Simulation summary

Compound, Space group, Case, Functional, Remark, Result
a-Si3N4 with 4.3 NH2/nm² and 4.3 NH/nm², -, "reaction Mo(CO)6 → Mo(CO)5* + CO at a full inhibitor layer of benzenethiol (bound by PhSH + NH2* → C6H5S* + NH3; 3.4 per nm²), less one molecule per cell,, slab cell with a surface area of 1.16 nm²", HSE06-D3(BJ)//r2SCAN+rVV10, not checked against measurements; an unconfirmed saddle; its edge-sharing tetrahedra may be unusually reactive; one patch of a glass that a learned potential made; the slab has a lower form, "energy of the transition state with respect to the separated reactants 0.90 eV; energy barrier with respect to the adsorbed state 1.46 eV; ΔETS, inhibited minus uninhibited surface, each at its best site 0.42 eV"
V_O containing one H in a-InGaZnO4, -, mean over 3 sites with 2 In + 1 Ga + 1 Zn around the site, HSE06, a learned potential made the glass; not checked against measurements; in r2SCAN it would probably ionise first at some sites, "Ea,min of the single hop from H on metal to hydroxyl, q = +1 1.23 eV; lowest barrier for a single H hop between metal atoms, charge state +1 1.96 eV"
homogeneous gas-phase silylation step MoO2Br2 + SiHCl3 → MoO2(SiCl3)Br + HBr, -, -, transition-state theory with Eckart tunneling on CCSD(T)//ωB97X-D3(BJ), "not checked against measurements; its basis overbinds saddles with such heavy atoms, so the barrier is probably too low", log10 k_HPL at 100 °C (k in cm³/molecule/s) -38.4; log10 k_HPL at 200 °C (k in cm³/molecule/s) -33.3; log10 k_HPL at 300 °C (k in cm³/molecule/s) -30.0; log10 k_HPL at 400 °C (k in cm³/molecule/s) -27.6
a free-standing (100) film of 8 cation layers cut from tetragonal (P42/nmc) HfO2, -, "indexed on a 3.6 × 3.6 × 5.2 Å cell, with 1 × (O replaced by NH) on each face per 37 Å² cell", one-shot HSE06 on r2SCAN+rVV10 orbitals and geometries, "not checked against measurements; the film left that phase as it relaxed, and what it became depends on the search; rough, as the bare film leaves this phase", "E_sub per O replaced by NH (referenced to the clean slab, NH3 consumed, H2O formed, negative if favored) 1.136 eV"
amorphous In-Zn oxide (In:Zn = 1:1), -, "O atom (of a hydroxyl; neighbours In at 2.15 Å (which has 6 O), In at 2.24 Å (5 O), In at 2.36 Å (6 O); H at 1.065 Å; 1.06 Å from the defect) at interstitial H (charge +1; as a hydroxyl; nearest metals In at 2.6 Å, In at 2.6 Å, In at 2.7 Å, In at 2.8 Å and In at 2.8 Å)", r2SCAN, such values missed their lab check; a learned potential made the glass; includes a lasting rearrangement of the glass, ¹⁷O C_Q 2.02 MHz; η (EFG) 0.62
an isolated pair of neutral Re and Hg atoms, -, "lowest electronic state found, relative to the separate atoms", scalar-relativistic r2SCAN, not checked against measurements, potential energy of interaction with the atoms 1 Å apart 333.8 eV; potential energy of interaction with the atoms 1.1 Å apart 210.5 eV
cubic C, "Fd-3m, cubic", "C recoil, PKA bonded to 4 C, 184-atom supercell, T = 0 K, recoil about 3° off [110] and 37° from the direction to a bonded neighbor, impact parameter 0.1 Å with the C atom 2.5 Å ahead", r2SCAN molecular dynamics, -, maximum displacement of the primary knock-on atom after a recoil of 11.9 eV 0.84 Å; maximum displacement of the primary knock-on atom after a recoil of 17.2 eV 1.13 Å; maximum displacement of the primary knock-on atom after a recoil of 20.6 eV 1.32 Å; maximum displacement of the primary knock-on atom after a recoil of 24.8 eV 1.52 Å; maximum displacement of the primary knock-on atom after a recoil of 29.7 eV 1.74 Å; maximum displacement of the primary knock-on atom after a recoil of 35.7 eV 2.58 Å
amorphous InGaZnO_x (In/Ga/Zn molar ratio 3/1/2), -, "O atom (bonded to 2 In and 1 Zn; to 3 In and 1 Zn without the defect; 2.74 Å from the defect) at interstitial H (charge +1; as a hydroxyl; nearest metals Zn at 2.5 Å, Ga at 2.5 Å, In at 2.6 Å, In at 2.8 Å and In at 2.9 Å)", r2SCAN, such values missed their lab check; a learned potential made the glass, ¹⁷O C_Q 5.54 MHz; η (EFG) 0.44
α-cristobalite SiO2(101) surface with 4.9 single silanol groups per nm², -, "band of the O-H stretch of hydrogen-bonded OH bonded to Si (the higher in wavenumber of 2 such; one mode per cell) at the reacting site after the step O-H* + SiPh(OMe)3 → O-SiPh(OMe)2* + MeOH, A_cell = 1.6 nm²", PBEsol, "not checked against measurements; the product may have lower forms; rough, from few k-points", "infrared band strength per cell, summed over the two in-plane axes 1200 km/mol"
isolated system of one neutral nitrogen atom and one neutral lead atom, -, "lowest electronic state found, relative to the separated-atom limit", scalar-relativistic PBE0, not checked against measurements, potential energy of interaction with the atoms 0.5 Å apart 925.2 eV; potential energy of interaction with the atoms 0.6 Å apart 518.5 eV; potential energy of interaction with the atoms 0.7 Å apart 302.3 eV
"clean Ge(001)-2×1, strained by −3.0% in its plane", -, "reaction SiH4(g) → SiH3* + H* (dissociative adsorption) at the two atoms of one dimer (bare Ge and bare Ge), 2.41 nm² cell", r2SCAN+rVV10, not checked against measurements, adsorption energy before reaction (negative if bound) -0.34 eV; E_rxn (product vs. separated reactants) -1.52 eV
bare p(2×2)-reconstructed Si0.5Ge0.5(100) surface with buckled dimers, -, "recoil ejection of Si from the surface, momentum imparted along the outward normal to Si lying 0.88 Å below the uppermost atom and held to the surface by 3 Si-Ge bonds, 1.22 nm² surface cell at 0 K", r2SCAN molecular dynamics, "not checked against measurements; from the kinematics of one elastic head-on hit from behind, so not a sputtering threshold", lowest helium-ion bombardment energy capable of producing the threshold recoil 14.3 eV; lowest neon-ion bombardment energy capable of producing the threshold recoil 6.40 eV; lowest argon-ion bombardment energy capable of producing the threshold recoil 6.42 eV; lowest krypton-ion bombardment energy capable of producing the threshold recoil 8.28 eV; lowest xenon-ion bombardment energy capable of producing the threshold recoil 10.7 eV; electron beam energy at the knock-on threshold 74.3 keV
cubic Co, "Fm-3m, cubic", "B at an interstitial site, FM, ground-state site, B–Co CN = 6, μ_B from B2H6 less the released H2", RPBE, this method missed its lab check on heats of solution, E_sol (no ZPE) 0.46 eV; dissolution energy including zero-point vibrational energy 0.15 eV
"clean NiSi(010) (Pnma setting, b the shortest axis)", -, "C atom (bonded to 3 H and C) of intact adsorbed EtSH, coverage 0.89 × 10¹⁴ cm⁻²", PBEsol ΔSCF on r2SCAN+rVV10 geometries, "its lab check passed, but had no case like this; the thin slab distorts; the surface is metastable, as it has a lower form; at best metastable, as a reacted form is lower; the hole is probably overscreened in this small cell", C 1s XPS peak position on a Fermi-referenced binding-energy scale calibrated with one measured line 285.10 eV
bixbyite In2O3, "Ia-3, cubic", "O-site S, total magnetization (μB): 0 for q = +2, 1 for q = +1", r2SCAN, "one charge is never the lowest (negative U); the host also self-traps holes; from an extrapolated curve; such barriers missed their lab check, and real ones can be far lower", "non-radiative hole-capture barrier by Marcus theory, starting from charge state +1 0.08 eV"
amorphous In-Ga oxide (In:Ga = 1:5), -, "O atom (bonded to 3 Ga at 1.85 to 2.02 Å), defect-free, quenched sample 2", HSE06 on r2SCAN geometries, such values missed their lab check; a learned potential made the glass, ¹⁷O C_Q 5.89 MHz